r2SCAN+SOC run on Ag1 In1 Ir1 Mg1 (F4̄3m, No. 216), neutral Ag on the Ir site, 32-atom cell, from the pure elements (remark: doubtful) finished: defect formation energy = 0.28 eV
DFT (PBEsol) run on CoPd2 (C2/m), (001) surface, 5.9 Å film finished: specific surface energy = 1.60 J m⁻²